Computed values

Crystal; Space group; System; Theory; Remark; Result
beta-Ga₂O₃; -; Ca at the Ga position complexed with Si at the Ga position (CaGa–SiGa), charge +1, spin 1/2, on the Ga site with 4 O at a mean 1.84 Å and the Ga site with 6 O at a mean 2.00 Å, about C1 symmetry, nucleus: Ga with 4 O at 1.83 to 1.87 Å, 4.28 Å from the atom with the most spin; r2SCAN on HSE06 geometries; "the isotropic part lacks core polarization; in a test radical the isotropic part was over 25% off the all-electron value"; "gallium-69 contact hyperfine constant -11.2 MHz; axial hyperfine coupling constant b of ⁶⁹Ga (with A∥ = a + 2b) 1.43 MHz"
(100)-oriented Ge slab with a 2×1 reconstruction and every dimer atom singly terminated by Cl; -; recoil ejection of GeCl from the surface, kick 25° from the outward normal at a random open azimuth to the group GeCl as a whole, which has 3 Ge-Ge bonds to the surface and whose Ge lies 2.03 Å below the highest atom, 1.28 nm² cell at 0 K, one trajectory after a recoil of 6.356 eV, the departing fragment being the kicked atoms with any ligands that hung on them, less any that have broken away; r2SCAN molecular dynamics; -; "m_sph of the departing fragment at t = 18.79 fs 0.00 Bohr magnetons; m_sph of the departing fragment at t = 36.4 fs 0.00 Bohr magnetons; m_sph of the departing fragment at t = 61.09 fs 0.10 Bohr magnetons; m_sph of the departing fragment at t = 91.37 fs 0.02 Bohr magnetons; m_sph of the departing fragment at t = 122.53 fs 0.00 Bohr magnetons; m_sph of the departing fragment at t = 158.26 fs 0.00 Bohr magnetons"
amorphous InGaZnO4 of low density (5.53 g/cm³); -; "H atom (neighbours Ga at 1.73 Å (which has 2 O), Zn at 1.78 Å (4 O), Zn at 2.24 Å (4 O); nearest O at 2.66 and 2.67 Å) at an O vacancy holding one H (charge 0; as H on metal; the missing O was bonded to 1 Ga and 2 Zn; nearest metals Zn at 1.6 Å, Zn at 1.8 Å, Ga at 2.2 Å, Zn at 3.3 Å and Ga at 3.3 Å)"; HSE06 on r2SCAN geometries; "a learned potential made the glass; this form is never the stable one in HSE06"; site-projected s spin magnetisation (PAW sphere) 0.025 electrons
cubic CoSi₂ (cobalt silicide); Fm3̄m, No. 225; rhodium atoms randomly occupying cobalt lattice sites, mean over directions with stationary atoms, defect-to-lattice-site ratio 12.1:100, or 36% of the cobalt positions; r2SCAN + Kubo-Greenwood on PBEsol geometries; -; "electrical resistivity in the T → 0 limit 38.6 uOhm cm; specific residual resistivity of the defects ρ_0/c 3.2 μΩ cm per % of sites"
AlN (P63mc) with Si on 2.78% of the Al sites (1.3×10²¹ cm⁻³); -; periodic array of neutral dopants, at the undoped r2SCAN lattice, site symmetry m, no spin-orbit coupling; LAK on r2SCAN geometries; "not checked against measurements; another form is close in energy, and other methods may prefer it; other states lie between the host-like edges"; calculated change in the gap between the host-like VBM and CBM on doping 0.002 eV
bare wurtzite ZnO(10-10); -; "etch step *ZnF + HF(g) → *ZnF-F + H (on 1 O), where F is shared with Zn (HF splitting its H-F bond; once the site has reacted with 1 HF), 1.34 nm² cell"; r2SCAN+rVV10; "not checked against measurements; a barrierless path may exist; a higher saddle may lie on the way; a lower path may exist"; "activation energy E_a with respect to the adsorbed reactant state 0.67 eV; transition-state energy minus the sum of the isolated reactant energies -0.50 eV; reverse activation energy 0.66 eV"
1L SnSiSSe (SnS-type, top Si/S, bottom Sn/Se); -; coherent P → −P switching at fixed lattice parameters, s the all-atom path length; r2SCAN+rVV10; not checked against measurements; "armchair-direction polar displacement of the metals at reaction coordinate s = 2.35 Å -0.46 Å; armchair-direction polar displacement of the metals at reaction coordinate s = 2.68 Å -0.60 Å; armchair-direction polar displacement of the metals at reaction coordinate s = 3.03 Å -0.75 Å"
bare α-MoO3(010); -; ligand transfer O* + SOBr2 → O-SOBr* + Br*, which hands Br to a top Mo atom (originally bonded to 6 O), 1.29 nm² cell; transition-state theory on HSE06-D3(BJ)//r2SCAN+rVV10; "not checked against measurements; a higher saddle may lie on the way; a lower path may exist; the slab may be too thin"; "lg(r/s⁻¹) per free surface site at 150 °C, starting from the gas at a pressure of 1 Torr -15.3; lg(r/s⁻¹) per free surface site at 250 °C, starting from the gas at a pressure of 1 Torr -12.4; lg(r/s⁻¹) per free surface site at 350 °C, starting from the gas at a pressure of 1 Torr -10.4; log10(k/s⁻¹) from the adsorbed state at 150 °C -7.5; log10(k/s⁻¹) from the adsorbed state at 250 °C -3.8; log10(k/s⁻¹) from the adsorbed state at 350 °C -1.3"
MgO (magnesium oxide); -; Ti at the Mg position (TiMg), charge +1, spin 1/2, about D4h symmetry, nucleus: O with 1 Ti at 2.09 Å and 5 Mg at 2.12 to 2.14 Å, 2.09 Å from the atom with the most spin, mean of 4 alike; HSE06 hybrid DFT; -; "smallest-magnitude principal value of the ¹⁷O hyperfine tensor 4.65 MHz; ¹⁷O HFC principal value A_ii (second largest in magnitude) 5.21 MHz; ¹⁷O HFC principal value A_ii (greatest in magnitude) -7.13 MHz; core-polarization contribution to the ¹⁷O isotropic hyperfine coupling constant 1.92 MHz"
reaction chd* → cyclo[CH2CHCHCHCHCH]* + H* on Ru(0001) precovered with 1.9 (Cp) per nm²; -; 1.59 nm² cell, chd: 1,3-cyclohexadiene; RPBE//rev-vdW-DF2; any barrier to entering the layer is left out; transition-state energy relative to the gas-phase reactant 0.14 eV
wurtzite GaN; P63mc; Li on Ga's site, neutral, 2 unpaired electrons; r2SCAN meta-GGA; sensitive to a small gap between the defect's levels; "on-site IFC of Li (softest axis) 2.7 eV/Å²; Li self-force constant in the principal direction of intermediate stiffness 3.1 eV/Å²; Li self-force constant along the stiffest principal axis 4.5 eV/Å²"
gaseous BCl(OH); -; name: chloro(hydroxo)boron; G0W0@ωB97X-D3(BJ)//ωB97X-D3(BJ); not checked against measurements; "BE of occupied level 1 (levels counted from the highest, degeneracies grouped) 8.9 eV; BE of occupied level 2 (levels counted from the highest, degeneracies grouped) 12.4 eV; BE of occupied level 3 (levels counted from the highest, degeneracies grouped) 12.5 eV; BE of occupied level 4 (levels counted from the highest, degeneracies grouped) 12.7 eV; BE of occupied level 5 (levels counted from the highest, degeneracies grouped) 14.6 eV; BE of occupied level 6 (levels counted from the highest, degeneracies grouped) 15.3 eV"
Ti2AlC; P63/mmc; Cl trapped at a vacancy of C, Cl next to 6 Ti, including the vacancy's formation, Cl taken from Cl2 gas, removed C referred to the pure element; RPBE on rescaled r2SCAN geometries; not checked against measurements; "heat of solution without zero-point correction 2.05 eV; impurity solution energy after r2SCAN zero-point correction 2.11 eV"
gaseous SiEt(OMe); -; name: ethyl(methoxo)silicon; binary-encounter-Bethe (BEB) theory on G0W0 levels//ωB97X-D3(BJ); this method missed its lab check; maximum total EI cross section 14.6 Å²
hydroxylated bixbyite In2O3(111), with 3.4 bridging OH per nm²; -; reaction O-H* + In(EtCp) → O-In* + EtCpH (first ligand exchange), 1.78 nm² cell; transition-state theory on HSE06-D3(BJ)//r2SCAN+rVV10; "r2SCAN+rVV10 missed its lab check on barriers; a higher saddle may lie on the way; its electronic state is in doubt; the products lie above the transition state"; "log10(k/s⁻¹) from the adsorbed state at 100 °C -0.2; log10(k/s⁻¹) from the adsorbed state at 200 °C 2.6; log10(k/s⁻¹) from the adsorbed state at 300 °C 4.4; log10(k/s⁻¹) from the adsorbed state at 400 °C 5.7"
amorphous In-Ga-Zn oxide (In:Ga:Zn = 1:1:4); -; "O atom (bonded to 1 In and 3 Zn; 3.78 Å from the defect) at an O vacancy (charge +2; the missing O was bonded to 1 In, 1 Ga and 2 Zn; nearest metals Zn at 2.1 Å, Zn at 2.3 Å, Ga at 2.3 Å, In at 2.6 Å and Ga at 2.9 Å)"; r2SCAN meta-GGA; "such values missed their lab check; a learned potential made the glass"; "¹⁷O NMR quadrupolar coupling parameter C_Q 3.51 MHz; quadrupolar asymmetry parameter η_Q 0.72"